Calculated properties

* Cs2MnSnCl6 [Fm-3m, no. 225]: r²SCAN+U+rVV10 sizes of spin moments (with spin-orbit coupling, Mn) 4.45 μB
* MnRuIr2 [I4/mmm, no. 139]: r2SCAN sizes of spin moments (with spin-orbit coupling, Mn) 3.48 μB, sizes of spin moments (with spin-orbit coupling, Ru) 0.50 μB
* Cs3PaNp2Te6 [C2/m, no. 12]: r²SCAN+rVV10 sizes of spin moments (with spin-orbit coupling, Pa) 1.30 μB, sizes of spin moments (with spin-orbit coupling, Np) 3.77 μB, net spin moment (with spin-orbit coupling) 9.68 μB per formula unit
* Fe2RuI8 [C2/m, no. 12]: r²SCAN+U+rVV10 sizes of spin moments (with spin-orbit coupling, Fe) 3.68 μB, sizes of spin moments (with spin-orbit coupling, Ru) 0.48 μB